Calculated properties

crystal  space group  method  result
La2YAg6  P6/mmm  DFT (r2SCAN)  unscreened Drude plasma energy 4.38 eV; lowest unscreened intraband plasma energy over electric-field directions 3.75 eV; lowest bulk plasmon energy 10.13 eV; plasmonic figure of merit −ε′/ε″ at 633 nm 1.1; solar absorptance of an opaque sample 32 %; fraction of daylight transmitted by a 10-nm-thick film 41 %
La2Pt3AuGe4  P-4m2  DFT (r2SCAN)  unscreened Drude plasma energy 4.75 eV; lowest unscreened intraband plasma energy over electric-field directions 3.55 eV; lowest bulk plasmon energy 13.11 eV; solar absorptance of an opaque sample 44 %; fraction of daylight transmitted by a 10-nm-thick film 33 %; hyperbolic spectral bandwidth Δ(ħω) 0.00 eV
ScRu3Sn2  P-3m1  DFT (r2SCAN)  unscreened Drude plasma energy 3.23 eV; lowest unscreened intraband plasma energy over electric-field directions 2.09 eV; lowest bulk plasmon energy 19.35 eV; solar absorptance of an opaque sample 52 %; fraction of daylight transmitted by a 10-nm-thick film 26 %; hyperbolic spectral bandwidth Δ(ħω) 0.00 eV
La2IrIn  P4/mmm  DFT (r2SCAN)  unscreened Drude plasma energy 4.37 eV; lowest unscreened intraband plasma energy over electric-field directions 3.37 eV; lowest bulk plasmon energy 11.43 eV; plasmonic figure of merit −ε′/ε″ at 633 nm 0.33; solar absorptance of an opaque sample 39 %; fraction of daylight transmitted by a 10-nm-thick film 29 %
La6CuAl  I4/mmm  DFT (r2SCAN)  unscreened Drude plasma energy 2.53 eV; lowest unscreened intraband plasma energy over electric-field directions 1.97 eV; lowest bulk plasmon energy 10.92 eV; plasmonic figure of merit −ε′/ε″ at 633 nm 0.39; solar absorptance of an opaque sample 36 %; fraction of daylight transmitted by a 10-nm-thick film 22 %
Pd9Zn2Bi  P4/mmm  DFT (r2SCAN)  unscreened Drude plasma energy 3.72 eV; lowest unscreened intraband plasma energy over electric-field directions 3.54 eV; plasmonic figure of merit −ε′/ε″ at 633 nm 0.33; solar absorptance of an opaque sample 35 %; fraction of daylight transmitted by a 10-nm-thick film 18 %; hyperbolic spectral bandwidth Δ(ħω) 0.00 eV
Sc2Pd4GaAl  P4/mmm  DFT (r2SCAN)  unscreened Drude plasma energy 5.79 eV; lowest bulk plasmon energy 12.89 eV; plasmonic figure of merit −ε′/ε″ at 633 nm 0.84; solar absorptance of an opaque sample 39 %; fraction of daylight transmitted by a 10-nm-thick film 55 %; hyperbolic spectral bandwidth Δ(ħω) 0.00 eV
PtAgZn4  C2/m  DFT (r2SCAN)  unscreened Drude plasma energy 7.21 eV; lowest unscreened intraband plasma energy over electric-field directions 6.34 eV; lowest bulk plasmon energy 11.84 eV; plasmonic figure of merit −ε′/ε″ at 633 nm 0.73; solar absorptance of an opaque sample 26 %; fraction of daylight transmitted by a 10-nm-thick film 28 %